Simulation summary

[DFT (r2SCAN)] WMn4Ru (space group F-43m, No. 216): G = 116 GPa, Young's modulus E = 287 GPa, Poisson coefficient = 0.24, mass per unit volume = 11.1 g cm⁻³, bulk modulus under hydrostatic loading = 182 GPa, universal anisotropy = 0.00
[DFT (r2SCAN)] ZrGaAl6 (space group Cmmm, No. 65): EFG Vzz (Zr) = 1.30 ×10²¹ V/m², EFG asymmetry parameter η at the Zr site = 0.87, unsigned quadrupole coupling constant (QCC) of Zr = 5.52 MHz, highest nuclear quadrupole resonance frequency of zirconium = 1.49 MHz, EFG Vzz (Ga) = -6.75 ×10²¹ V/m², EFG asymmetry parameter η at the Ga site = 0.16
[DFT (r2SCAN)] SrFeOSe (space group Pnma, No. 62): formation energy = -1.83 eV per atom
[DFT (r2SCAN)] HfMnRu2 (space group Fm-3m): lightness (L*) = 77, color coordinate a* = 1, CIELAB yellow-blue coordinate b* = 1, CIELAB chroma C* = 1
[r2SCAN+rVV10] KSbH2Br8 (space group P-1, No. 2): K 3p orbital occupancy per atom = 6.0, occupied K 3p band center relative to the valence band maximum = -12.15 eV, Sb 5s orbital occupancy per atom = 1.4, occupied Sb 5s band center relative to the valence band maximum = -9.75 eV, Sb 5p orbital occupancy per atom = 2.4, H 1s orbital occupancy per atom = 0.5
[DFT (r2SCAN)] Mg2CoNi2Zn5 (space group P4/mbm, No. 127): density of electronic states at εF = 0.31 per eV per atom
[DFT (r2SCAN)] Ba2PdCu3Ge4 (space group P-4m2, No. 115): Ba 5p orbital occupancy per atom = 6.0, occupied Ba 5p band center relative to the Fermi level = -13.17 eV, Pd 4d orbital occupancy per atom = 9.3, occupied Pd 4d band center relative to the Fermi level = -3.41 eV, Cu 3d orbital occupancy per atom = 9.7, occupied Cu 3d band center relative to the Fermi level = -3.13 eV
[DFT (r2SCAN)] Y3RhPt2In3 (space group P-62m, No. 189): formation energy = -1.04 eV per atom